Calculated properties

MoO$_2$ (Fm-3m), point defect $\mathrm{F_{O}}$, substitution level 1/32 | vdW-DF2 (remark: doubtful: it includes the strain energy of another functional's geometry) | substitution energy 0.2 eV